Compound, Symmetry, Theory, Remark, Average electron effective mass [m_e]
Cs5CuSb2, R-3m, DFT-r2SCAN, doubtful, 0.23